Calculated properties

HSE06+D3(BJ) gives InGaSe2I2 [P1, No. 1] a max. Γ phonon freq. (computed cell) of 268.1 cm⁻¹ and a ΔH_mix relative to GaSeI (C2/m) and InSeI (C2/m) of 11.31 meV per atom.

r2SCAN gives In4GaAlNP5 [Cm, No. 8] a max. Γ phonon freq. (computed cell) of 489.4 cm⁻¹.

HSE06 predicts that Ca6Sn2NF [Fm-3m, No. 225] has a max. Γ phonon freq. (computed cell) of 429.8 cm⁻¹.

HSE06 predicts that Na3Ir3SeS5 [Cm, No. 8] has a max. Γ phonon freq. (computed cell) of 363.1 cm⁻¹ and a ΔH_mix relative to NaIrS2 (R-3m) and NaIrSe2 (R-3m) of 6.597 meV per atom.